{"formula": "Co", "sg": "#225", "case": "defect pair of interstitial oxygen and off-center fluorine substituting for cobalt, 108-site supercell", "xc": "DFT (r2SCAN)", "F-O distance (in the most stable configuration found) [Å]": 2.43}